When a H monovacancy in CsCa(N$_{3}$)$_{3}$·H$_{2}$O (space group P$\bar{1}$) (atomic position 2i: 0.03, 0.54, 0.31) is calculated with r²SCAN with HSE06 band edges (remark: further charges may be stable), the ε(0/-) − E$_{v}$ is 2.38 eV and the E$_{c}$ − ε(0/-) is 3.03 eV.

We ran r²SCAN+rVV10 with HSE06 band edges on Ba-site La in Ba$_{2}$OTe (space group P4/nmm) (crystallographic site 2a located at 0.75, 0.25, 0) (remark: further charges may be stable) and found that its ε(+/0) − E$_{v}$ is 2.58 eV.

When interstitial Mn in elemental silicon-I is calculated with r²SCAN with HSE06 band edges, the ε(2+/+) − E$_{v}$ is 0.27 eV and the E$_{c}$ − ε(2+/+) is 0.88 eV. In experiments on Si (Fd-3m), the defect level above the valence band is 0.27 eV (for Mn, double donor, interstitial) and the defect level above the valence band is 0.26 eV (for Mn, donor, ++/+, interstitial).

When Sn-site vanadium in chalcopyrite cadmium tin diarsenide (space group I$\bar{4}$2d) is calculated with HSE06, the ε(0/-) − E$_{v}$ is 0.03 eV and the E$_{c}$ − ε(0/-) is 0.26 eV.

We ran r2SCAN on a pair made of Be-site Li and Be-site Li in alpha-beryllium monoxide and found that its ε(0/-) − E$_{v}$ is 0.35 eV.

When interstitial H in Sc$_{2}$TeS$_{2}$ (space group Immm) is calculated with HSE06, the ε(+/-) − E$_{v}$ is 1.30 eV and the E$_{c}$ − ε(+/-) is 0.23 eV.

When Sb-site C in IrSb$_{2}$ (iridium antimonide) (space group P2$_{1}$/c) (4e (0.16, 0.64, 0.32)) is calculated with HSE06, the ε(+/0) − E$_{v}$ is 0.43 eV and the E$_{c}$ − ε(+/0) is 0.33 eV.

When interstitial Ga in zinc-blende GaAs (space group F-43m) is calculated with r²SCAN with HSE06 band edges (remark: further charges may be stable), the ε(+/0) − E$_{v}$ is 1.35 eV.

We ran DD-RSH-CAM on a Sb antisite on the Al site in Ga$_{2}$AlSb$_{3}$ (gallium aluminum antimonide) (space group I$\bar{4}$m2) and found that its ε(2+/+) − E$_{v}$ is 0.45 eV, its E$_{c}$ − ε(2+/+) is 0.83 eV, its ε(+/0) − E$_{v}$ is 0.75 eV and its E$_{c}$ − ε(+/0) is 0.53 eV.

When V on Sr's site in Ba2SrSeO6 (space group Fm-3m) is calculated with r²SCAN with HSE06 band edges (remark: further charges may be stable), the ε(+/-) − E$_{v}$ is 3.05 eV and the E$_{c}$ − ε(+/-) is 1.51 eV.

When a La monovacancy in Ba$_{2}$LaSbO$_{6}$ (space group R$\bar{3}$) is calculated with r²SCAN with HSE06 band edges, the ε(3+/2+) − E$_{v}$ is 0.66 eV, the E$_{c}$ − ε(3+/2+) is 5.20 eV, the ε(2+/0) − E$_{v}$ is 1.18 eV and the E$_{c}$ − ε(2+/0) is 4.68 eV.

We ran HSE06 on Ge vacancy in AgGeSiP3 (space group Cm) and found that its ε(-/2-) − E$_{v}$ is 0.18 eV and its E$_{c}$ − ε(-/2-) is 0.13 eV.